Simulation summary

At the LDA level, a neutral Bi vacancy in Bi2Te3 in R-3m (35-atom cell) (remark: doubtful: the moment doesn't fit the electron count, so bands are partly filled on this k-mesh) shows a net μ_spin per cell of 0.596 μ_B and a largest atomic spin magnetic moment of 0.102 μ_B.